First-principles data

- diindium tritelluride (In₂Te₃), substitutional aluminum on the indium site (site 1 of 2) in a sheet, 1 in 14: HSE12 electron affinity χ 3.53 eV